formula; functional; initial-state As-I bond length for the ligand that is lost [Å]; sum of Wiberg-Mayer bond orders to the leaving ligand; relaxed force constant (1/compliance constant) of the scissile bond [N/m]; atoms-in-molecules (AIM) charge on the leaving ligand in the reactant [e]; De to unrelaxed fragments [kJ/mol]
gas-phase reaction AsI2 → AsI + I; PBE0-D3(BJ); 2.520; 1.12; 166; -0.21; 230